When a Ti atom (bonded to 5 N at 2.05 to 2.16 Å; 2.1 Å from the defect's centre; in the electrode's outer plane) at an O vacancy (2.0 Å into the monoclinic HfO2(010) from the electrode's outer plane) in a stack of TiN(001)/m-HfO2(010)/TiN(001) stack is calculated with r2SCAN ΔSCF (remark: atoms' shifts narrowly missed their lab check; one small model of the interface; the stack has a lower, rebuilt form), the E_B(Ti 2p, with defect) − E_B(Ti 2p, same atom without defect) is -0.32 eV.
When W on Ti's site in rutile TiO2 (space group P42/mnm) (charge +2, atom: Ti with 6 O at 1.87 to 2.06 Å, 3.0 Å from the defect) is calculated with PBEsol ΔSCF on r2SCAN geometries (remark: such values missed their lab check, which had only other elements), the Ti 2p core-level shift relative to the perfect crystal is 0.06 eV.